Simulation summary

hexagonal MoTaS2Se2 in P-6m2, #187, (0001)-plane biaxial strain: -0.8%; rev-vdW-DF2; density of states within about 0.2 eV of the Fermi level: 0.501 states/eV per atom; energy relative to the unstrained cell: 1.987 meV/atom; mean in-plane stress, positive in tension: -1.903 GPa
BaNi2Si in Pmmn; HSE06; density of states within about 0.2 eV of the Fermi level: 0.293 states/eV per atom
WIr in Cmmm, +3% shear strain between [001] and [100]; r2SCAN; density of states within about 0.2 eV of the Fermi level: 0.693 states/eV per atom; mean Fermi velocity: 4.156 10⁵ m/s; energy relative to the unstrained cell: 7.533 meV/atom; shear stress: 5.295 GPa
monoclinic Co2Nb3Ge4 (cobalt niobium germanide) in C2/m, #12; HSE06; density of states within about 0.2 eV of the Fermi level: 0.367 states/eV per atom; spin polarisation near the Fermi level: 7.86 %; largest spin moment on one atom: 1.231 μB